First-principles data

crystal  system  method  remark  result
MoCl4 on CH3/Mo(321) at a precoverage of 7.2 CH3/nm²  surface cell area 1.11 nm²  RPBE//rev-vdW-DF2  the same calculation in rev-vdW-DF2 missed its lab check on clean surfaces; the layer rearranges into a higher form than its reference, and a lower one may exist; an adsorbed state may be short-lived; the search may have missed a lower arrangement of the layer  energy of adsorption (negative = exothermic) -0.17 eV
Si2Cl6 adsorbed on amorphous HfO2 with 6.7 F per nm²  molecular adsorption, coverage 0.84 nm⁻²  RPBE-D3//r2SCAN+rVV10  not checked against measurements; one small patch, and a learned potential made the glass; the surface is metastable, as it has a lower form; at best metastable, as a reacted form is lower in r2SCAN+rVV10  adsorption energy, defined as E(adsorbate/surface) − E(surface) − E(free adsorbate) -0.68 eV
NH2 adsorbed on bare anatase TiO2(001)  coverage 0.78 per nm², intact  rev-vdW-DF2//r2SCAN+rVV10  not checked against measurements; the real surface's reconstruction is left out; the surface is metastable, as it has a lower form; a bond of the surface opens  adsorption energy, defined as E(adsorbate/surface) − E(surface) − E(free adsorbate) -1.67 eV
SiH2I2 adsorbed on Co/Si-terminated CoSi(100) precovered with 1.9 (EtCp) per nm²  1.56 nm² cell  optB88-vdW//rev-vdW-DF2  the same calculation in rev-vdW-DF2 missed its lab check on clean surfaces; it may split as it lands  energy of adsorption (negative = exothermic) -2.36 eV
ZnEt2 adsorbed on hydroxylated α-Al2O3(0001), with 5.1 terminal OH and 5.1 bridging OH per nm²  molecular adsorption, coverage 0.73 nm⁻²  ωB97M-V//r2SCAN+rVV10  not checked against measurements  adsorption energy, defined as E(adsorbate/surface) − E(surface) − E(free adsorbate) -0.73 eV
CH3 adsorbed on Si-terminated tetragonal MoSi2(112) precovered with 4.0 N(CH3)2 per nm²  1.24 nm² cell  r2SCAN+rVV10//rev-vdW-DF2  the same calculation in rev-vdW-DF2 missed its lab check on clean surfaces  energy of adsorption (negative = exothermic) -2.34 eV; ΔΔE_ads vs. clean surface (positive = weaker binding) 0.46 eV
CH3 adsorbed on Al-terminated RuAl(100) precovered with 22.3 Ru per nm²  surface cell area 1.07 nm²  r2SCAN+rVV10//rev-vdW-DF2  the same calculation in rev-vdW-DF2 missed its lab check on clean surfaces; the surface itself rearranges; the layer rearranges into a lower form than its reference; the layer is metastable  energy of adsorption (negative = exothermic) -2.59 eV; ΔΔE_ads vs. clean surface (positive = weaker binding) -0.47 eV
C2H6 on hydroxylated rutile SnO2 (110) with 4.7 on-top OH and 4.7 bridging OH groups per nm²  molecular adsorption, coverage 0.78 nm⁻²  HSE06-D3//r2SCAN+rVV10  not checked against measurements; depends on the slab's thickness  adsorption energy, defined as E(adsorbate/surface) − E(surface) − E(free adsorbate) -0.27 eV
Ru(tmm)(CO)3 adsorbed on Ru(10-15) precovered with 11.8 H per nm²  1.69 nm² cell, tmm: trimethylenemethane  optB88-vdW//rev-vdW-DF2  the same calculation in rev-vdW-DF2 missed its lab check on clean surfaces; a ligand is bound by another atom than usual  energy of adsorption (negative = exothermic) -3.09 eV
Cl* on O-precovered, Al/Rh-terminated RhAl(110) (8.9 O/nm²)  surface cell area 1.01 nm²  RPBE//rev-vdW-DF2  the same calculation in rev-vdW-DF2 missed its lab check on clean surfaces; the surface itself rearranges; may include a further rebuilding of the surface  energy of adsorption (negative = exothermic) -3.18 eV; ΔΔE_ads vs. clean surface (positive = weaker binding) -0.18 eV
(CH3)2NNH2 on CH2CHCH2/Ir(111) at a precoverage of 2.9 CH2CHCH2/nm²  surface cell area 1.03 nm²  rev-vdW-DF2  this method missed its lab check on clean surfaces  energy of adsorption (negative = exothermic) -1.10 eV; ΔΔE_ads vs. clean surface (positive = weaker binding) 0.74 eV
HBr on Si-terminated tetragonal WSi2(112) with 6.4 preadsorbed Br atoms per nm²  surface cell area 1.24 nm²  rev-vdW-DF2  this method missed its lab check on clean surfaces; the surface itself rearranges; the layer has a lower arrangement that the search missed  energy of adsorption (negative = exothermic) -0.23 eV; ΔΔE_ads vs. clean surface (positive = weaker binding) 0.07 eV
NbBr5 adsorbed on Si-terminated NbSi2(10-12) precovered with 5.2 I per nm²  surface cell area 1.53 nm²  rev-vdW-DF2  this method missed its lab check on clean surfaces; an adsorbed state may be short-lived  energy of adsorption (negative = exothermic) -0.89 eV
InMe3 adsorbed on GaN(10-10), with one OH on each top Ga and one H on each top N  molecular adsorption, coverage 1.01 nm⁻²  r2SCAN+rVV10  not checked against measurements; at best metastable, as a reacted form is lower in r2SCAN+rVV10  adsorption energy, defined as E(adsorbate/surface) − E(surface) − E(free adsorbate) -1.07 eV
NH2 on unpassivated Ge(111) (2×2) with adatoms and rest atoms  molecular adsorption, coverage 0.60 nm⁻²  rev-vdW-DF2//r2SCAN+rVV10  the same calculation in r2SCAN+rVV10 missed its lab check; the gap nearly closes, so it's sensitive to the cell and method; at best metastable, as a reacted form is lower in r2SCAN+rVV10  adsorption energy, defined as E(adsorbate/surface) − E(surface) − E(free adsorbate) -2.57 eV
Al(N(CH3)2)2Cl(ads) on NiAl(100) (Al termination)  -  RPBE//rev-vdW-DF2  the same calculation in rev-vdW-DF2 missed its lab check  energy of adsorption (negative = exothermic) -1.98 eV; formation energy w.r.t. Al(s) + CH4(g) + NH3(g) + HCl(g) + H2(g) 1.22 eV